Computed values

r²SCAN predicts that Mg3ZnS4 in Pmn21 has an electronic permittivity by r2SCAN of 4.10.
r2SCAN, Reuss's bound at 300 K predicts that Fe3Ni2 in I4/mmm has a Reuss bulk modulus at 300 K by r2SCAN of 177.6 GPa. In experiments on Fe0.60Ni0.40 (alloy, Fm-3m), the bulk modulus is 129 GPa (paramagnetic-state modulus).
Boltzmann equation in r2SCAN+U, with Ca's mass set to 112.4 gives CaCu2O4 in No. 88 (temperature: 300, mass of: Ca, mass: 112.4) a share of the lattice thermal conductivity that is tunnelling between modes at 300 K by the Boltzmann equation in r2SCAN+U, with one element's mass changed of 2.22 %, a share of the heat-carrying phonons' scattering that is by four-phonon collisions at 300 K by the Boltzmann equation in r2SCAN+U, with one element's mass changed of 4.1 %, a free path beyond which half of the heat is carried at 300 K by the Boltzmann equation in r2SCAN+U, with one element's mass changed of 81.4 nm, a lattice thermal conductivity along a at 300 K by the Boltzmann equation in r2SCAN+U, with one element's mass changed of 12.21 W/(m K), a lattice thermal conductivity along b at 300 K by the Boltzmann equation in r2SCAN+U, with one element's mass changed of 12.21 W/(m K) and a lattice thermal conductivity along c at 300 K by the Boltzmann equation in r2SCAN+U, with one element's mass changed of 14.88 W/(m K).
r²SCAN gives Na4GaAl2Si3O12I in No. 9 a magnetic moment of 0.0 μB/atom.